DFT results

* CuSr2Ba, thin (11-20)-oriented layer, slab thickness of about 9 Å, indexed in the ordered cell, Ba atoms nearest the surface replaced with K: HSE06 hybrid DFT work function Φ 2.39 eV